[PBEsol] SrSO2 (space group Aea2): hole mass (harmonic mean over directions) = 1.692 m_e, shear modulus (Hill average) = 17.13 GPa, Young's modulus (Hill average) = 46.83 GPa, highest zone-centre vibration of the computed cell = 805.5 cm⁻¹, Poisson's ratio (Hill average) = 0.367, longitudinal speed of sound in a polycrystal = 4.552 km/s
[LAK] HfGeO4 (space group P4/nbm, #125) (remark: doubtful): hole mass (harmonic mean over directions) = 2.095 m_e
[r²SCAN] Al3PAsSb (space group C2221): hole mass (harmonic mean over directions) = 0.331 m_e
[r²SCAN] Sc4Cu3AgO8 (space group Imm2) (remark: doubtful): hole mass (harmonic mean over directions) = 5.329 m_e
[PBEsol] ZrHf2Ba2O8 (space group C2/m, #12) (remark: doubtful): hole mass (harmonic mean over directions) = 3.073 m_e
[HSE06] Cs2KMoBr3Cl3 (space group Fmm2) (remark: doubtful): hole mass (harmonic mean over directions) = 3.095 m_e
[mBJ] Sn5PbO8 (space group P-1): hole mass (harmonic mean over directions) = 0.919 m_e
[r2SCAN+rVV10] NiSn2F6 (space group P-3, #147): hole mass (harmonic mean over directions) = 2.985 m_e, largest spin moment on one atom = 1.748 μB
[PBEsol] La3Ba3AsP2Se3 (space group Cm, #8): hole mass (harmonic mean over directions) = 0.516 m_e, shear modulus (Hill average) = 31.29 GPa, Young's modulus (Hill average) = 78.74 GPa, highest zone-centre vibration of the computed cell = 221.2 cm⁻¹, energy of mixing from BaLaPSe and BaLaAsSe in the R3m structure = 0.642 meV/atom, Poisson's ratio (Hill average) = 0.258
[PBEsol] HfKO3 (space group C2/m, #12) (remark: doubtful): hole mass (harmonic mean over directions) = 3.033 m_e
[PBEsol] Al2Ga4PSb2As3 (space group P1, #1): hole mass (harmonic mean over directions) = 0.161 m_e, energy of mixing from Ga4Al2PAs5 and Ga4Al2PSb5 in the R3 structure = 10.71 meV/atom
[rVV10] AlPS4 (space group C2/m), sheet, 1 layer: hole mass (harmonic mean over directions) = 1.212 m_e
[SG4] RhSeI (space group P21/m, #11) (remark: doubtful): hole mass (harmonic mean over directions) = 0.500 m_e
[PBEsol] Ba2GeO2Te2 (space group P21/m, #11) (remark: doubtful): hole mass (harmonic mean over directions) = 0.744 m_e
[BEEF-vdW] Cu2Ag2Ba2Se3S (space group Cm, #8): hole mass (harmonic mean over directions) = 0.609 m_e
[LDA] SnGeSi5C (space group I-4, #82): hole mass (harmonic mean over directions) = 0.284 m_e